Computed values

| Compound | Space group | Case | Method | Remark | Result |
|---|---|---|---|---|---|
| HfNb2CN2 | I4mm | C-site P (PC), substituted fraction x = 1/5 | HSE06 | - | substitution energy 1.6 eV |
| AuCu6In2 | C2/m | - | PET-OMat-S (machine-learned potential) | - | volume 15 Å³/atom |
| ZrTa2MoC3 | Cm | - | PBEsol | - | volume 12 Å³/atom |
| Ti6HfCN6 | R3m | - | HSE06 | - | density of states within about 0.4 eV of the Fermi level 0.302 states/eV per atom |
| LaAg3Sb2 | P-3m1 | (10-10) surface, 16.0 Å film | PBEsol | - | surface energy 0.9 J/m2 |
| MnSnF6 | P-1 | Cu substituting for Mn, 1 in 4 | r2SCAN+rVV10 | - | net spin moment of the cell 4 μB; largest spin moment on one atom 4.416 μB |
| TaPtS2Se2 | - | Cl substituting for Se (next to 2 Pt and 1 Ta) in a sheet, 25% Cl | LDA | doubtful | work function 5.5 eV |
| Mg8LaAg4 | I4/mmm | neutral missing Mg atom (VMg) (14-fold site), 52-atom supercell, referenced to the pure elements | r2SCAN-L | doubtful: it includes the strain energy of another functional's geometry | formation energy 1.1 eV |